DFT results

[r²SCAN+rVV10] La/V co-substituted Pca2₁ ZrO2 (La on 3.12% of cation sites, V on 3.12% of cation sites), fully relaxed Zr30LaVO64 supercell, one special quasi-random structure: orientationally averaged static dielectric constant, clamped cell = 28.4, clamped static relative permittivity along a (long axis) = 23.1, b-axis static k value at fixed strain = 30.9, clamped static relative permittivity along the polar axis c = 31.3
[DFT (r2SCAN)] lanthanum and molybdenum co-doped tetragonal-phase Hf0.5Zr0.5O2 (P42/nmc), at 12.5% and 6.25% of cation sites, respectively, fully relaxed Hf13Zr13La4Mo2O64 supercell, one special quasi-random structure (remark: the same calculation in r2SCAN+rVV10 missed its lab check; the tetragonal cell is distorted, and is tetragonal only on average): orientationally averaged static dielectric constant, clamped cell = 34.7, smallest principal static relative permittivity, strain-clamped = 22.7, middle eigenvalue of the static dielectric tensor at fixed strain = 38.2, largest principal static dielectric constant at fixed strain = 43.4
[DFT-LDA] (Sc_Mg)_1(Li_Mg)_1 in rock-salt MgO, 16-f.u. cell, lowest-energy arrangement found, stress-free, space group I4/mmm, pseudocubic axes with a ≤ b ≤ c, single domain at 0 K, clamped strain (remark: the same calculation in r2SCAN+rVV10 missed its lab check; r2SCAN+rVV10 misses the rise in permittivity seen in real (Be,Mg)O films): average static permittivity ⟨ε_s⟩ = 10.7, static relative permittivity along the a axis = 10.6, static permittivity in the b direction = 10.6, static relative permittivity along the c axis = 10.8
[DFT (PBEsol)] BaTiO3 perovskite with 1 Ba→K and 1 Ti→Ta substitutions per 8 formula units, 1 SQS, σ = 0, Cm, a_pc ≤ b_pc ≤ c_pc, monodomain, 0 K, clamped lattice (remark: the same calculation in r2SCAN+rVV10 missed its lab check; the cell is polar, so this may be a frozen ferroelectric's response): average static permittivity ⟨ε_s⟩ = 55.1, static relative permittivity along the a axis = 56.4, static permittivity in the b direction = 56.4, static relative permittivity along the c axis = 52.6
[DFT (PBEsol)] defective SrZrO3 in the perovskite structure with 1 O vacancy and 2 Sr-site Na per 8 f.u., most stable configuration found, fully relaxed, Pm symmetry, pseudocubic a ≤ b ≤ c, clamped single-domain values at 0 K (remark: the same calculation in r2SCAN+rVV10 missed its lab check; the cell is polar, so this may be a frozen ferroelectric's response): average static permittivity ⟨ε_s⟩ = 35.2, static relative permittivity along the a axis = 35.3, static permittivity in the b direction = 32.7, static relative permittivity along the c axis = 37.7
[r²SCAN+rVV10 with PBEsol's Born charges and ε∞] a (100) superlattice of rutile TiO2 and HfO2, 7 and 1 cation planes in turn, stress-free, space group P2/m, the ideal rutile cell's axes, single domain at 0 K and fixed strain (remark: this method missed its lab check; the rutile cell can't hold a distortion that may lower it; functionals disagree on whether it's polar; undoped rutile TiO2 comes out much too soft): average static permittivity ⟨ε_s⟩ = 1920, static k value (out of plane) = 140, static relative permittivity along the a axis = 140, static permittivity in the b direction = 205, static relative permittivity along the c axis = 5420
[DFT-LDA] Ruddlesden-Popper Sr4Ti3O10 with 2 Zr for Ti in 2 formula units, lowest arrangement found, stress-free, space group P21/c, the ideal Ruddlesden-Popper cell's axes a ≤ b, single domain at 0 K and fixed strain (remark: the same calculation in r2SCAN+rVV10 missed its lab check; the Ruddlesden-Popper cell can't hold tilts that may lower it; functionals disagree over twofold along one direction): average static permittivity ⟨ε_s⟩ = 94.3, static relative permittivity along the a axis = 128, static permittivity in the b direction = 128, static relative permittivity along the c axis = 26.7
[hybrid DFT (HSE06)] Hf0.75Zr0.25O2 in the tetragonal P42/nmc structure with Y replacing 12.5% of the cations, charge-balanced by vacancies on 3.12% of the O sites, fully relaxed Hf21Zr7Y4O62 supercell, one special quasi-random structure (remark: the same calculation in r2SCAN+rVV10 missed its lab check): orientationally averaged static dielectric constant, clamped cell = 36.5, smallest principal static relative permittivity, strain-clamped = 24.9, middle eigenvalue of the static dielectric tensor at fixed strain = 36.0, largest principal static dielectric constant at fixed strain = 48.6
[DFT-LDA] HfO2:Ho (12.5 cat%) in the monoclinic P21/c phase with compensating V_O on 3.12% of sites, fully relaxed Hf28Ho4O62 supercell, one special quasi-random structure: orientationally averaged static dielectric constant, clamped cell = 17.2, smallest principal static relative permittivity, strain-clamped = 14.8, middle eigenvalue of the static dielectric tensor at fixed strain = 17.5, largest principal static dielectric constant at fixed strain = 19.2
[DFT (PBEsol)] tetragonal (P42/nmc) Hf0.75Zr0.25O2 with Ca on 3.12% of the cation sites and compensating vacancies on 1.56% of the O sites, stress-free, one quasi-random Hf23Zr8CaO63 cell (remark: the same calculation in r2SCAN+rVV10 missed its lab check; linear only in small fields; functionals disagree widely): orientationally averaged static dielectric constant, clamped cell = 64.5, smallest principal static relative permittivity, strain-clamped = 20.6, middle eigenvalue of the static dielectric tensor at fixed strain = 80.2, largest principal static dielectric constant at fixed strain = 92.7
[DFT (PBEsol)] Y/P co-substituted Pca2₁ Hf0.5Zr0.5O2 (Y on 6.25% of cation sites, P on 6.25% of cation sites), fully relaxed Hf14Zr14Y2P2O64 supercell, one special quasi-random structure: orientationally averaged static dielectric constant, clamped cell = 24.5, clamped static relative permittivity along a (long axis) = 21.3, b-axis static k value at fixed strain = 25.0, clamped static relative permittivity along the polar axis c = 27.3
[DFT (PBEsol)] anatase cell of 12 TiO2 units with 4 of its Ti sites occupied by Sb and 1 left vacant, lowest-energy arrangement identified, zero stress, space group P1, ideal anatase setting with a ≤ b, monodomain, clamped (constant-strain) response at 0 K (remark: the same calculation in r2SCAN+rVV10 missed its lab check): average static permittivity ⟨ε_s⟩ = 21.1, static relative permittivity along the a axis = 25.7, static permittivity in the b direction = 21.3, static relative permittivity along the c axis = 16.2
[DFT-LDA] perovskite SrTiO3 with 4 Sr replaced by Ca and 4 Ti by Hf in a supercell of 8 formula units, single stress-free SQS, space group P1, pseudocubic axes a ≤ b ≤ c, single-domain response at 0 K and constant strain (remark: the same calculation in r2SCAN+rVV10 missed its lab check; the perovskite cell's tilts and polarity may come from its cation order; the cell is polar, so this may be a frozen ferroelectric's response; omits the quantum motion that keeps real SrTiO3 non-polar): average static permittivity ⟨ε_s⟩ = 60.6, static relative permittivity along the a axis = 86.3, static permittivity in the b direction = 49.0, static relative permittivity along the c axis = 46.5
[r²SCAN+rVV10 with PBEsol's Born charges and ε∞] rutile TiO2 with 1 Ti replaced by Zn and 2 O by F in a supercell of 16 formula units, most stable configuration found, fully relaxed (zero stress), space group C2/m, rutile cell axes ordered a ≤ b, single domain, clamped, 0 K (remark: this method missed its lab check; a very soft mode makes the permittivity uncertain along one axis; functionals disagree on whether it's polar; undoped rutile TiO2 comes out much too soft): average static permittivity ⟨ε_s⟩ = 520, static relative permittivity along the a axis = 323, static permittivity in the b direction = 323, static relative permittivity along the c axis = 920
[r²SCAN+rVV10] polar orthorhombic (Pca21) HfO2 with Mg on 6.25% of the cation sites and Mo on 6.25% of the cation sites, stress-free, one quasi-random Hf28Mg2Mo2O64 cell: orientationally averaged static dielectric constant, clamped cell = 22.7, clamped static relative permittivity along a (long axis) = 19.9, b-axis static k value at fixed strain = 24.3, clamped static relative permittivity along the polar axis c = 23.9
[r²SCAN+rVV10 with PBEsol's Born charges and ε∞] anatase TiO2/SnO2 (001) superlattice, 2:1 layering, zero stress, I41/amd, ideal-anatase axes labelled a ≤ b, monodomain at 0 K, strain held fixed (remark: this method missed its lab check): average static permittivity ⟨ε_s⟩ = 45.1, static k value (out of plane) = 16.4, static relative permittivity along the a axis = 59.4, static permittivity in the b direction = 59.4, static relative permittivity along the c axis = 16.4
[DFT-LDA] HfO2 (polar orthorhombic Pca2₁) doped with Ag on 6.25% of the cation sublattice and charge-balanced by vacancies on 4.69% of O sites, fully relaxed Hf30Ag2O61 supercell, one special quasi-random structure: orientationally averaged static dielectric constant, clamped cell = 24.2, clamped static relative permittivity along a (long axis) = 21.9, b-axis static k value at fixed strain = 23.6, clamped static relative permittivity along the polar axis c = 27.1
[DFT (PBEsol)] perovskite BaZrO3 with 1 Sc and 1 Nb both substituting for Zr per 8 formula units, lowest-energy arrangement found, stress-free, space group C2/m, pseudocubic axes with a ≤ b ≤ c, single domain at 0 K, clamped strain (remark: the same calculation in r2SCAN+rVV10 missed its lab check): average static permittivity ⟨ε_s⟩ = 72.9, static relative permittivity along the a axis = 58.2, static permittivity in the b direction = 80.3, static relative permittivity along the c axis = 80.3
[DFT-LDA] magnesium- and tungsten-doped TiO2 anatase (1 Mg and 1 W in place of titanium in 16 formula units), minimum-energy configuration found, stress-free cell, Pmm2 symmetry, a ≤ b referred to the ideal anatase cell, single domain at 0 K, mechanically clamped (remark: the same calculation in r2SCAN+rVV10 missed its lab check): average static permittivity ⟨ε_s⟩ = 41.7, static relative permittivity along the a axis = 56.9, static permittivity in the b direction = 44.3, static relative permittivity along the c axis = 24.0
[DFT (PBEsol)] polar orthorhombic (Pca21) ZrO2 with Sr on 3.12% of the cation sites, compensating vacancies on 1.56% of the O sites and uncompensated vacancies on 1.56% of the O sites, stress-free, one quasi-random Zr31SrO62 cell (remark: not checked against measurements): orientationally averaged static dielectric constant, clamped cell = 27.0, mean optical dielectric constant = 5.67, clamped static relative permittivity along a (long axis) = 23.0, b-axis static k value at fixed strain = 28.5, clamped static relative permittivity along the polar axis c = 29.4
[DFT-LDA] ZrO2 (polar orthorhombic Pca2₁) doped with Ho on 6.25% of the cation sublattice and charge-balanced by vacancies on 1.56% of O sites, fully relaxed Zr30Ho2O63 supercell, one special quasi-random structure: orientationally averaged static dielectric constant, clamped cell = 25.0, clamped static relative permittivity along a (long axis) = 21.0, b-axis static k value at fixed strain = 26.3, clamped static relative permittivity along the polar axis c = 27.6
[DFT (r2SCAN)] scandium and molybdenum co-doped tetragonal-phase Hf0.5Zr0.5O2 (P42/nmc), at 12.5% and 6.25% of cation sites, respectively, fully relaxed Hf13Zr13Sc4Mo2O64 supercell, one special quasi-random structure (remark: the same calculation in r2SCAN+rVV10 missed its lab check): orientationally averaged static dielectric constant, clamped cell = 49.5, smallest principal static relative permittivity, strain-clamped = 24.9, middle eigenvalue of the static dielectric tensor at fixed strain = 51.2, largest principal static dielectric constant at fixed strain = 72.4
[DFT (r2SCAN)] Pca21-phase HfO2 with magnesium on 3.12% of its cation sites, 1.56% of its O sites vacant to compensate and a further 1.56% vacant without compensation, fully relaxed Hf31MgO62 supercell, one special quasi-random structure (remark: not checked against measurements): orientationally averaged static dielectric constant, clamped cell = 21.5, mean optical dielectric constant = 4.79, clamped static relative permittivity along a (long axis) = 18.9, b-axis static k value at fixed strain = 23.0, clamped static relative permittivity along the polar axis c = 22.5
[DFT (PBEsol)] (Sc + Mo)-doped rutile TiO2 (16-f.u. cell, Ti sites substituted with 2 Sc and 1 Mo), lowest-energy configuration found, relaxed at zero stress, space group Cm, ideal rutile axes a ≤ b, single domain, clamped, 0 K (remark: the same calculation in r2SCAN+rVV10 missed its lab check; the rutile cell can't hold a distortion that may lower it; a very soft mode makes the permittivity uncertain along one axis; functionals disagree over twofold along one direction; functionals give different space groups; the cell is polar, so this may be a frozen ferroelectric's response; undoped rutile TiO2 comes out much too soft): average static permittivity ⟨ε_s⟩ = 990, static relative permittivity along the a axis = 610, static permittivity in the b direction = 600, static relative permittivity along the c axis = 1750
[DFT-LDA] Ruddlesden-Popper phase Ba3Hf2O7, (001) film at -2% biaxial strain, space group Ccce, the ideal Ruddlesden-Popper cell's axes a ≤ b, single domain at 0 K and fixed strain (remark: not checked against measurements): average static permittivity ⟨ε_s⟩ = 27.7, out-of-plane static dielectric constant = 23.9, static relative permittivity along the a axis = 29.6, static permittivity in the b direction = 29.6, static relative permittivity along the c axis = 23.9
[hybrid DFT (HSE06)] tetragonal (P42/nmc) Hf0.5Zr0.5O2 with Sr on 6.25% of the cation sites and Ta on 12.5% of the cation sites, stress-free, one quasi-random Hf13Zr13Ta4Sr2O64 cell (remark: the same calculation in r2SCAN+rVV10 missed its lab check; the tetragonal cell is distorted, and is tetragonal only on average): orientationally averaged static dielectric constant, clamped cell = 31.1, smallest principal static relative permittivity, strain-clamped = 25.9, middle eigenvalue of the static dielectric tensor at fixed strain = 30.9, largest principal static dielectric constant at fixed strain = 36.6
[DFT (PBEsol)] Hf0.5Zr0.5O2 in the tetragonal P42/nmc structure with Pr replacing 18.8% of the cations, charge-balanced by vacancies on 4.69% of the O sites, fully relaxed Hf13Zr13Pr6O61 supercell, one special quasi-random structure (remark: the same calculation in r2SCAN+rVV10 missed its lab check; the tetragonal cell is distorted, and is tetragonal only on average; the cell is held, and may deform if free; the atoms moved further after the cell was relaxed, which leaves some stress; nearer to cubic than to tetragonal): orientationally averaged static dielectric constant, clamped cell = 29.6, smallest principal static relative permittivity, strain-clamped = 27.6, middle eigenvalue of the static dielectric tensor at fixed strain = 29.3, largest principal static dielectric constant at fixed strain = 32.0
[DFT-LDA] m-phase ZrO2 (P21/c) containing strontium at 6.25% and niobium at 12.5% of all cations, fully relaxed Zr26Nb4Sr2O64 supercell, one special quasi-random structure: orientationally averaged static dielectric constant, clamped cell = 21.1, smallest principal static relative permittivity, strain-clamped = 16.8, middle eigenvalue of the static dielectric tensor at fixed strain = 22.3, largest principal static dielectric constant at fixed strain = 24.1
[r²SCAN+rVV10] Sr/W co-substituted Pca2₁ ZrO2 (Sr on 6.25% of cation sites, W on 6.25% of cation sites), fully relaxed Zr28Sr2W2O64 supercell, one special quasi-random structure: orientationally averaged static dielectric constant, clamped cell = 28.3, clamped static relative permittivity along a (long axis) = 22.9, b-axis static k value at fixed strain = 30.4, clamped static relative permittivity along the polar axis c = 31.5
[DFT-LDA] Pca21-phase HfO2 with magnesium on 3.12% of its cation sites, 1.56% of its O sites vacant to compensate and a further 3.12% vacant without compensation, fully relaxed Hf31MgO61 supercell, one special quasi-random structure (remark: not checked against measurements): orientationally averaged static dielectric constant, clamped cell = 21.3, mean optical dielectric constant = 5.49, clamped static relative permittivity along a (long axis) = 19.0, b-axis static k value at fixed strain = 22.9, clamped static relative permittivity along the polar axis c = 22.0